Simulation summary

Compound  Space group  Functional  Remark  Result
TlHgSnBr5  C2/c  r2SCAN+rVV10  -  ΔHf -0.7 eV/atom
CsCu3O2  P-3m1  r2SCAN meta-GGA  -  Bader partial charge averaged over Cs sites 0.84 e; Bader partial charge averaged over Cu sites 0.47 e; Bader partial charge averaged over O sites -1.12 e
Bi2Nb3S6  P63/mcm  HSE06 hybrid DFT  -  calculated SOC-corrected band gap 0.00 eV
IrIn6Ge2  P-62m  r2SCAN meta-GGA  -  perceptual lightness L* 87; colour parameter a* 1; b* (CIELAB color) 0.00; C* (CIELAB color) 1
Cu2HgSiSeS3  Cm  r2SCAN shifted to the HSE06 gap  -  calculated excess of the optical onset over the energy gap 0.05 eV; photon energy at which the direct absorption coefficient reaches 10 μm⁻¹ 2.46 eV; direct contribution to the absorption coefficient at 589 nm 6.9 per μm; η_max of an ideal 0.5 μm thick solar cell (direct transitions only) 31.3 %
Ca2Pt5InAl2  P4/mbm  r2SCAN meta-GGA  -  ΔHf -0.9 eV/atom
Ba2La3Sn4  P21/c  r2SCAN meta-GGA  -  ΔHf -0.9 eV/atom
Na3SbO(PO4)2  P212121  r2SCAN meta-GGA  -  average volume per atom 13 Å^3/atom
Zr2Nb2Ru  I4/mmm  r2SCAN meta-GGA  -  average volume per atom 19 Å^3/atom
KTiHF6  P1  r2SCAN + spin-orbit coupling  -  r2SCAN+SOC band gap 5.45 eV
Ni2Fe3Cr(PO4)6  R3  r2SCAN+U  -  average atomic basin volume of nickel from Bader analysis 10.1 Å^3; average atomic basin volume of iron from Bader analysis 7.4 Å^3; average atomic basin volume of chromium from Bader analysis 6.6 Å^3; average atomic basin volume of phosphorus from Bader analysis 2.8 Å^3; average atomic basin volume of oxygen from Bader analysis 14.8 Å^3
La3AgAl2  P4/mmm  r2SCAN meta-GGA  -  EFG Vzz (Al) -1.58 ×10²¹ V/m²; Al-site field-gradient asymmetry parameter 0.00; Al quadrupolar coupling constant CQ (absolute value) 5.59 MHz; highest-frequency Al NQR line 1.68 MHz
Ca3Ni  Cmcm  r2SCAN+rVV10  metallic, and in good metals electrons carry most of the heat  ratio of bulk modulus to shear modulus 1.95; longitudinal sound velocity 4.21 km s⁻¹; vt 2.32 km s⁻¹; Debye velocity 2.59 km s⁻¹; TD 248 K; minimum phonon thermal conductivity 0.51 W m⁻¹ K⁻¹
C14H11NO4S  P-1  r2SCAN+rVV10  -  S quadrupolar coupling constant CQ (absolute value) 5.71 MHz; highest-frequency S NQR line 2.86 MHz
CoCr2Ti3(PO4)6  P1  HSE06 hybrid DFT  -  size of the largest magnetic moment inside any chromium atomic sphere 3.27 μ_B; size of the largest magnetic moment inside any cobalt atomic sphere 2.62 μ_B
SrBi2Cu2O4Te2  I4/mmm  HSE06 hybrid DFT  -  calculated VBM–CBM gap 0.0 eV
C12H16N2O12  P-1  r2SCAN+rVV10  -  EFG Vzz (N) -8.59 ×10²¹ V/m²; N-site field-gradient asymmetry parameter 0.46; N quadrupolar coupling constant CQ (absolute value) 4.24 MHz; highest-frequency N NQR line 3.67 MHz
Zr5Co4Ru  P4/mmm  r2SCAN meta-GGA  -  Zr 4d contribution to N(EF) in states per eV per Zr atom 0.63; Co 3d contribution to N(EF) in states per eV per Co atom 0.20; Ru 4d contribution to N(EF) in states per eV per Ru atom 0.28
Ca3Ni6Zn2  Im-3m  r2SCAN meta-GGA  -  interband ε2 at 0.5 eV 58; interband ε2 at 0.75 eV 54; interband ε2 at 1 eV 41; interband ε2 at 1.25 eV 27; interband ε2 at 1.5 eV 24; interband ε2 at 2 eV 21
Cu5Ag3  P4/mmm  r2SCAN meta-GGA  -  Bader partial charge averaged over Cu sites 0.02 e; Bader partial charge averaged over Ag sites -0.03 e
La5Zn2In5  C2/m  r2SCAN meta-GGA  -  absorption cross section per particle volume (C_abs/V) for a small sphere immersed in water, 400 to 700 nm 16 μm²/μm³; absorption cross section per particle volume (C_abs/V) for a small sphere immersed in water, 700 to 1350 nm 4.2 μm²/μm³
EuTeO4  P2  r2SCAN meta-GGA  -  average volume per atom 15 Å^3/atom
NaLiPuCl6  P-31c  r2SCAN+rVV10  -  electron effective mass m* 45.00 m_e
RbGeAt3  P21/m  r2SCAN+rVV10  -  Ge quadrupolar coupling constant CQ (absolute value) 26.4 MHz; highest-frequency Ge NQR line 4.40 MHz